Nb6Zn7 (R-3m, rhombohedral), tantalum incorporated on the niobium sublattice (15-fold site), 1 in every 24 substituted; PBEsol; energy of substitution 0.00 eV